Simulation summary

Compound, Symmetry, Method, Result
NiP4O11, P-1, r2SCAN+U, conduction-band effective mass 12.00 m_e
K₂Cr₃As₃, Amm2, r2SCAN, modulus of rigidity 20.5 GPa; modulus of elasticity 50.7 GPa; lateral contraction ratio ν 0.23; mass density 3.97 g/cm³; K 30.7 GPa; AU 1.1
ordered Rb₁.₅Na₀.₅CoBr₄, P-3m1, r2SCAN+U+rVV10, magnitude of e²qQ/h at the Co site 8.09 MHz; maximum cobalt nuclear quadrupole resonance (NQR) frequency 1.73 MHz
Au4Al, Cmmm, r2SCAN, unscreened Drude plasma energy 7.43 eV; minimum Drude plasma frequency over polarization directions 7.23 eV; quasi-static Q_LSPR (−ε1/ε2) at 633 nm 1.6; fraction of incident sunlight absorbed by an opaque specimen 21 %; visible light transmission (VLT) through a 10 nm film 33 %; energy width ΔE of the hyperbolic window 0.00 eV
AgPbOBr, P4/nmm, r2SCAN+rVV10, conduction-band effective mass 0.29 m_e
CuBrCl₃, P-1, r2SCAN+rVV10, copper 3d occupation number per atom 9.3; mean energy of the filled copper 3d states measured from the Fermi level -3.09 eV; bromine 4p occupation number per atom 4.9; mean energy of the filled bromine 4p states measured from the Fermi level -2.19 eV; chlorine 3p occupation number per atom 5.4; mean energy of the filled chlorine 3p states measured from the Fermi level -2.60 eV
RbTlInCl3, C2/m, r2SCAN+rVV10 shifted to the HSE06 gap, long-wavelength refractive index 2.10; optical permittivity ε_opt 4.39; optical constant n at 589 nm 2.30; birefringence Δn at long wavelengths 0.091; refractive-index anisotropy at 589 nm 0.170; optical absorption edge at 1 μm⁻¹ (direct transitions only) 2.32 eV
GeOSe, P2₁/c, r2SCAN+rVV10, magnitude of e²qQ/h at the O site 7.47 MHz; maximum oxygen nuclear quadrupole resonance (NQR) frequency 2.14 MHz; EFG Vzz (Se) -43.9 ×10²¹ V/m²; ηQ(Se) 0.44
Na₂AgP₄O₁₂, C2/c, r2SCAN, net magnetic moment μ 0.05 μ_B/atom
ScPd3Zn2, Cmmm, r2SCAN, C_abs/V of a small sphere in water (400–700 nm) 15 μm²/μm³; C_abs/V of a small sphere in water (700–1350 nm) 5.3 μm²/μm³
CaGaGe, Imm2, r2SCAN, ε2^inter(0.5 eV) 17; ε2^inter(0.75 eV) 16; ε2^inter(1 eV) 20; ε2^inter(1.25 eV) 25; ε2^inter(1.5 eV) 20; ε2^inter(2 eV) 14
C₁₀H₆Cl₂N₂O₂, P2₁/c, r2SCAN+rVV10, mean Bader charge on carbon atoms 0.45 e; mean Bader charge on hydrogen atoms 0.13 e; mean Bader charge on oxygen atoms -1.14 e; mean Bader charge on nitrogen atoms -1.25 e; mean Bader charge on chlorine atoms -0.27 e